| crystal | symmetry | system | method | ρ_ph(77 K) from Ziman's formula (r2SCAN, with any SOC correction) [uOhm cm] |
|---|---|---|---|---|
| Zr-Mo-Re-Tc compound Zr4Mo3Re3Tc2 | P-6m2 | spin-orbit: if heavy | the Boltzmann equation for a metal (r²SCAN, scaled by Ziman's formula, with PBEsol's spin-orbit correction) | 16.68 |
| molybdenum rhenium aluminum silicide (MoReAl2Si2) | P4mm | spin-orbit: if heavy | the Boltzmann equation for a metal (r²SCAN, scaled by Ziman's formula, with PBEsol's spin-orbit correction) | 11.88 |
| Ac2MgIn | Fm-3m | spin-orbit: if heavy | the Boltzmann equation for a metal (r²SCAN, scaled by Ziman's formula, with PBEsol's spin-orbit correction) | 20.52 |
| platinum molybdenum oxide (Pt2MoO4) | R-3m | spin-orbit: if heavy | the Boltzmann equation for a metal (r²SCAN, scaled by Ziman's formula, with PBEsol's spin-orbit correction) | 1.85 |
| HfZr5N4 | C2/m | - | the Boltzmann equation for a metal (r²SCAN, scaled by Ziman's formula, with PBEsol's spin-orbit correction) | 6.51 |
| calcium hafnium antimonide (CaHfSb) | P4/nmm | spin-orbit: if heavy | the Boltzmann equation for a metal (r²SCAN, scaled by Ziman's formula, with PBEsol's spin-orbit correction) | 4.99 |
| ScTe (scandium monotelluride) | P6_3/mmc | - | the Boltzmann equation for a metal (r²SCAN, scaled by Ziman's formula, with PBEsol's spin-orbit correction) | 14.51 |
| TaZn2 | Fd-3m | spin-orbit: if heavy | the Boltzmann equation for a metal (r²SCAN, scaled by Ziman's formula, with PBEsol's spin-orbit correction) | 3.12 |
| GeSc3Te2 | Immm | spin-orbit: if heavy | the Boltzmann equation for a metal (r²SCAN, scaled by Ziman's formula, with PBEsol's spin-orbit correction) | 3.89 |
| YBiTe | P4/nmm | spin-orbit: if heavy | the Boltzmann equation for a metal (r²SCAN, scaled by Ziman's formula, with PBEsol's spin-orbit correction) | 9.10 |
| hafnium zirconium carbide (HfZrC2) | R-3m | spin-orbit: if heavy | the Boltzmann equation for a metal (r²SCAN, scaled by Ziman's formula, with PBEsol's spin-orbit correction) | 0.96 |
| Os-Pt-Al compound OsPtAl2 | P4/mmm | spin-orbit: if heavy | the Boltzmann equation for a metal (r²SCAN, scaled by Ziman's formula, with PBEsol's spin-orbit correction) | 0.56 |
| ReB2 | R-3m | spin-orbit: if heavy | the Boltzmann equation for a metal (r²SCAN, scaled by Ziman's formula, with PBEsol's spin-orbit correction) | 1.36 |
| Hf5CuSn3 | P63/mcm | spin-orbit: if heavy | the Boltzmann equation for a metal (r²SCAN, scaled by Ziman's formula, with PBEsol's spin-orbit correction) | 35.83 |
| Sc2SnTe | R-3m | spin-orbit: if heavy | the Boltzmann equation for a metal (r²SCAN, scaled by Ziman's formula, with PBEsol's spin-orbit correction) | 3.58 |
| Pt-Hf-Al compound Pt2HfAl | P6_3/mmc | spin-orbit: if heavy | the Boltzmann equation for a metal (r²SCAN, scaled by Ziman's formula, with PBEsol's spin-orbit correction) | 3.85 |
| yttrium thorium antimonide (YThSb2) | I4_1/amd | spin-orbit: if heavy | the Boltzmann equation for a metal (r²SCAN, scaled by Ziman's formula, with PBEsol's spin-orbit correction) | 4.03 |
| Hf2N (dihafnium nitride) | P-3m1 | spin-orbit: if heavy | the Boltzmann equation for a metal (r²SCAN, scaled by Ziman's formula, with PBEsol's spin-orbit correction) | 6.16 |
| B19 IrMo | - | spin-orbit: if heavy | the Boltzmann equation for a metal (r²SCAN, scaled by Ziman's formula, with PBEsol's spin-orbit correction) | 1.77 |
| platinum telluride (PtTe) | P-3m1 | spin-orbit: if heavy | the Boltzmann equation for a metal (r²SCAN, scaled by Ziman's formula, with PBEsol's spin-orbit correction) | 5.98 |
| lithium bismuth telluride (Li3BiTe) | P4/nmm | spin-orbit: if heavy | the Boltzmann equation for a metal (r²SCAN, scaled by Ziman's formula, with PBEsol's spin-orbit correction) | 16.86 |
| Cs2Au5In8 | P-3m1 | spin-orbit: if heavy | the Boltzmann equation for a metal (r²SCAN, scaled by Ziman's formula, with PBEsol's spin-orbit correction) | 8.31 |
| Ti-Ru-Os compound Ti4RuOs3 | P4/mmm | - | the Boltzmann equation for a metal (r²SCAN, scaled by Ziman's formula, with PBEsol's spin-orbit correction) | 0.67 |
| zirconium tantalum carbide (ZrTaC2) | R-3m | - | the Boltzmann equation for a metal (r²SCAN, scaled by Ziman's formula, with PBEsol's spin-orbit correction) | 1.94 |